Q: What does HSE06 on r2SCAN geometries give for an In atom (bonded to 5 O; 3.98 Å from the defect) at interstitial H (charge +1; as a hydroxyl; nearest metals In at 2.5 Å, In at 2.7 Å, In at 2.9 Å, In at 3.0 Å and In at 3.1 Å) in indium gallium oxide (amorphous, 3 In per 1 Ga) (remark: such values missed their lab check, which had only other elements; a learned potential made the glass; the sign means little, as η is near 1)?
A: The C_Q(¹¹⁵In) is -190 MHz.

Q: What does DFT-r2SCAN give for B in place of Si at the coincidence heterointerface of tetragonal MoSi2(110) and N-terminated 2H (wurtzite) AlN(000-1) (substituting on the most compressed Si site, one solute atom per 0.71 nm², matched at 4:9 surface cells, rotated by 0.1°, AlN strained by -2.8% and -3.1%) (remark: not checked against measurements; an idealized interface, with no sites tried inside the AlN)?
A: The ΔE_seg from a substitutional site in bulk MoSi2 (negative = attractive) is -0.58 eV.

Task: estimate the DD-PBE0 on HSE06 geometries result for La on Zr's site next to Sc on Zr's site in monoclinic ZrO2 (space group P21/c) (charge -1, spin 1/2, about C1 symmetry, nucleus: Zr with 7 O at 2.06 to 2.23 Å, 3.11 Å from the atom with the most spin) (remark: this charge is never the stable one).
Answer: quadrupole interaction constant eQV_zz/h for zirconium-91 -19.5 MHz and Voronoi spin population of the atom -0.005 electrons

Task: estimate the rev-vdW-DF2 result for the band of the Ge-O stretch of O bonded to Ge and Hf (mixed with the Hf-O stretch of O bonded to Ge and Hf; one mode per cell) at the reacting site after the step Ge-O-H* + HfCl4 → Ge-O-HfCl3* + HCl (earlier: GeCl4 binds at O-H and loses Cl as HCl, then H2O replaces the grafted group's Cl with OH, releasing HCl (three times)) on hydroxylated (101) face of α-cristobalite SiO2 with 4.9 OH nm⁻² present as single silanols (A_cell = 1.6 nm²) (remark: not checked against measurements; the product may have lower forms).
Answer: out-of-plane IR intensity per cell 67 km/mol

Q: What does PBEsol on HSE06 geometries give for the Ga-Ga pair (GaAs–GaAs) in zinc-blende GaAs (charge +1, spin 1/2, about Cs symmetry, nucleus: Ga with 3 As at 2.44 to 2.46 Å and 1 Ga at 2.56 Å, 2.56 Å from the atom with the most spin, mean of 2 alike) (remark: the ground state is unsure)?
A: The Voronoi spin population of the atom is 0.103 electrons.

Q: What does r2SCAN on HSE06 geometries give for the N-S pair (NO–SO) in wurtzite ZnO (space group #186) (charge +2, spin 1/2, about C1 symmetry, nucleus: S with 1 N at 1.67 Å and 3 Zn at 2.33 to 2.38 Å, part of the defect, 1.67 Å from the atom with the most spin)?
A: The CQ(³³S) is 29.1 MHz and the Voronoi spin population of the atom is 0.311 electrons.

Q: What does DFT-PBEsol give for antipolar orthorhombic Pbca HfO2 with a gadolinium cation fraction of 6.25% and a compensating oxygen-vacancy concentration of 1.56% of O sites (coherent with the (001) plane of the polar phase at +2% biaxial strain, in its own most stable orientation, one SQS supercell (Hf30Gd2O63)) (remark: not checked against measurements)?
A: The total energy difference with respect to the Pca2_1 ferroelectric film is -20.0 meV per formula unit.

Task: estimate the DD-PBE0 on HSE06 geometries result for the As-Fe pair (AsN–FeGa) in wurtzite GaN (space group #186) (charge +1, spin 2, about C3v symmetry, nucleus: N with 4 Ga at 1.97 to 2.00 Å, 2.66 Å from the atom with the most spin) (remark: may be spin-contaminated).
Answer: ¹⁴N isotropic hyperfine coupling constant 0.90 MHz, ¹⁴N anisotropic hyperfine constant b (A∥ = a + 2b) 0.40 MHz, quadrupolar coupling constant CQ for nitrogen-14 0.28 MHz and Voronoi spin population of the atom 0.019 electrons

Q: What does rev-vdW-DF2 give for the decomposition of surface-bound CH2CHCH2 to surface-bound CH2CCH2 and hydrogen adatom on Pt(111)?
A: The transition-state C–H bond length for the bond being broken is 1.60 angstrom, the magnitude of the imaginary vibrational wavenumber at the saddle point, slab kept rigid is 799 cm^-1, the transition-state net Bader charge of the adsorbate is 0.08 e and the ZPVE correction to the forward barrier height is -0.14 eV.

Task: estimate the RPBE//rev-vdW-DF2 result for the fragmentation of surface-bound Mo(NH3)(CO)6 into surface-bound Mo(CO)6 and NH3 on the (001) face of beta-Mo2N terminated by molybdenum and nitrogen (remark: this method puts whole depositions too far uphill; the program warned about an electronic state).
Answer: ΔEr (each adsorbed species calculated separately) -1.99 eV

Task: estimate the RPBE result for Co substituting for Si at the (113) twin boundary in C54 TiSi2 (one solute atom per 0.72 nm², with a the shortest axis and c the longest) (remark: not checked against measurements; the fracture surfaces are metastable; a lower, rearranged form isn't counted; may depend strongly on the coverage).
Answer: Rice-Wang strengthening energy per solute atom (positive = strengthening, negative = embrittling), solute in its most stable site on either fracture surface 0.68 eV

Q: What does ωB97M-V//ωB97X-D3(BJ) give for gaseous Ni(CH3O)2?
A: The ground-state multiplicity is 3.

Task: estimate the optB86b-vdW result for anti-aligned bilayer PtS2 under interlayer sliding (initial stacking AbC AcB, final stacking AbC BaC) (under 2 GPa of vertical compressive stress, atomic planes lettered upward, capitals mark anions) (remark: not checked against measurements; this method probably binds layers somewhat too strongly).
Answer: activation energy for interlayer sliding 42.18 meV per unit cell and areal sliding energy barrier 3.878 meV/Å²

Q: What does PBEsol on HSE06 geometries give for the Zn-Cr pair (Zn_Si–Cr_i) in diamond cubic Si (charge -1, spin 5/2, about C3v symmetry, nucleus: Si with 4 Si at 2.32 to 2.36 Å, 4.83 Å from the atom with the most spin, mean of 3 alike) (remark: the isotropic part lacks core polarization)?
A: The isotropic hyperfine interaction with the ²⁹Si nucleus is -9.73 MHz and the ²⁹Si anisotropic hyperfine parameter b (with A∥ = a + 2b) is -0.67 MHz.

Q: What does DFT-HSE06 give for polar orthorhombic (Pca21) Hf0.5Zr0.5O2 with Y on 6.25% of the cation sites and P on 6.25% of the cation sites (stress-free, one quasi-random Hf14Zr14Y2P2O64 cell, single domain, axis 1 the long one and 3 along the polarization as counted from fluorite) (remark: not checked against measurements; functionals disagree widely)?
A: The 33 component of the piezoelectric strain tensor d is 1.1 pm/V and the substrate-clamped piezoelectric response d33,f along c is -3.52 pm/V.

Task: estimate the LAK with a full core hole on r2SCAN geometries result for an O atom (neighbours Ga at 1.90 Å (which has 4 O), Zn at 1.98 Å (4 O), In at 2.13 Å (5 O); 1.72 Å from the defect) at an O vacancy (charge +2; the missing O was bonded to 3 In and 1 Ga; nearest metals Ga at 2.2 Å, In at 2.3 Å, In at 2.4 Å, In at 2.5 Å and Zn at 3.2 Å) in amorphous indium gallium zinc oxide with an atomic ratio of In:Ga:Zn = 3:1:2 (broadening of 1 eV, energy axis shifted so the ZnO peak matches experiment) (remark: such values missed their lab check; a learned potential made the glass).
Answer: oxygen K-edge photoabsorption onset (defined by σ reaching 0.25 Mb) 532.10 eV, O K-edge absorption centroid position in the 528–548 eV window 538.11 eV, location of the 1st of 5 maxima in the O K-edge absorption cross-section 534.7 eV, position of the 2nd of 5 oxygen K-edge absorption peaks 537.9 eV, O K-edge absorption peak energy (3rd of 5 peaks) 540.1 eV and energy position of peak 4 of 5 in the O K-edge X-ray absorption near-edge structure 544.2 eV